Computed values

| Formula | Space group | Theory | Result |
|---|---|---|---|
| HgLaI₅ | Pm | r²SCAN+rVV10 | density 5.30 g/cm^3; energy relative to competing phases 48 meV per atom; crystal binding energy relative to isolated atoms 2.86 eV/atom |
| Ru2NbGa | I4/mmm | r2SCAN | density 10.39 g/cm^3; energy relative to competing phases 19 meV per atom; crystal binding energy relative to isolated atoms 6.03 eV/atom; density of states at the Fermi energy 0.02 per eV per atom |
| NbK₂OBr₅ | Imm2 | r²SCAN+rVV10 | density 3.67 g/cm^3; energy relative to competing phases 35 meV per atom; crystal binding energy relative to isolated atoms 3.83 eV/atom |
| ScKTe₂ | R3̄m | r2SCAN | density 4.32 g/cm^3; energy relative to competing phases -70 meV per atom; crystal binding energy relative to isolated atoms 3.84 eV/atom |
| Ni₂YGe₂ | I4/mmm | r2SCAN | density 7.34 g/cm^3; energy relative to competing phases -44 meV per atom; crystal binding energy relative to isolated atoms 4.95 eV/atom; density of states at the Fermi energy 0.61 per eV per atom |
| Pb₂TlTe₂Cl | I4/mmm | r2SCAN | density 7.22 g/cm^3; energy relative to competing phases 25 meV per atom; crystal binding energy relative to isolated atoms 2.96 eV/atom |
| YAg2Si2 | I4/mmm | r2SCAN | density 6.52 g/cm^3; energy relative to competing phases -19 meV per atom; crystal binding energy relative to isolated atoms 4.26 eV/atom; density of states at the Fermi energy 0.19 per eV per atom |
| CaRbI₃ | Pm3̄m | r2SCAN | density 3.61 g/cm^3; energy relative to competing phases 57 meV per atom; crystal binding energy relative to isolated atoms 3.09 eV/atom |
| ZnIO₃Cl | R3 | r²SCAN+rVV10 | density 3.49 g/cm^3; energy relative to competing phases 96 meV per atom; crystal binding energy relative to isolated atoms 2.95 eV/atom |
| MgPdZn | Pnma | r2SCAN | density 6.86 g/cm^3; energy relative to competing phases 48 meV per atom; crystal binding energy relative to isolated atoms 2.93 eV/atom; density of states at the Fermi energy 0.32 per eV per atom |
| K₂CeB₂O₆ | R3̄m | r2SCAN | density 3.60 g/cm^3; energy relative to competing phases 26 meV per atom; crystal binding energy relative to isolated atoms 5.97 eV/atom |
| Sn₂AuSc₂Li | P4̄m2 | r²SCAN+rVV10 | density 6.78 g/cm^3; crystal binding energy relative to isolated atoms 3.98 eV/atom; density of states at the Fermi energy 0.267 per eV per atom |
| Be₂ThLaSi₂ | P3̄m1 | r2SCAN | density 6.22 g/cm^3; energy relative to competing phases -3 meV per atom; crystal binding energy relative to isolated atoms 5.12 eV/atom; density of states at the Fermi energy 0.44 per eV per atom |
| CoLiK₂F₆ | P3̄m1 | r²SCAN+U | density 3.23 g/cm^3; energy relative to competing phases 47 meV per atom |
| TaBr₂F₂ | Cmmm | rev-vdW-DF2 | density 5.84 g/cm^3; energy relative to competing phases 57 meV per atom; density of states at the Fermi energy 0.09 per eV per atom |
| ZnLiSiPN₄ | Pc | r²SCAN+rVV10 | density 4.01 g/cm^3; energy relative to competing phases 9 meV per atom; crystal binding energy relative to isolated atoms 4.87 eV/atom |
| AgNb₃Hf₂ | P4/mmm | r2SCAN | density 10.71 g/cm^3; crystal binding energy relative to isolated atoms 5.83 eV/atom; density of states at the Fermi energy 0.869 per eV per atom |
| CuTe₂Cl | P2₁/c | r²SCAN+rVV10 | density 5.40 g/cm^3; energy relative to competing phases -46 meV per atom; crystal binding energy relative to isolated atoms 2.98 eV/atom |
| Au2BrCl | Pmma | r²SCAN+rVV10 | density 8.10 g/cm^3; energy relative to competing phases 20 meV per atom; crystal binding energy relative to isolated atoms 2.80 eV/atom |
| NiLaBN | P4/nmm | r2SCAN | density 7.12 g/cm^3; energy relative to competing phases 4 meV per atom; crystal binding energy relative to isolated atoms 5.93 eV/atom; density of states at the Fermi energy 0.44 per eV per atom |
| TlIF | C2/m | rev-vdW-DF2 | density 6.42 g/cm^3; energy relative to competing phases 32 meV per atom |
| NbGaCl₇ | Immm | r²SCAN+D4 | density 2.68 g/cm^3; energy relative to competing phases 7 meV per atom |
| La₃Si₄ | Immm | PBEsol | density 5.43 g/cm^3; density of states at the Fermi energy 0.79 per eV per atom |
| Nd3NbO7 | Cmc21 | r2SCAN | density 6.63 g/cm^3; energy relative to competing phases -17 meV per atom |